Simulation summary

* NbMnCoAl in F-43m: GGA-PBE lattice constant a 5.942 Å, density 7.402 g/cm³, mean distance to the nearest neighbour 2.573 Å
* B3 AgBr: PET-OMAD-S (machine-learned potential) energy of formation -0.36 eV per atom [experiment: AgBr (bromargyrite, Fm-3m): formation enthalpy = -100.4 kJ/mol (298 K)]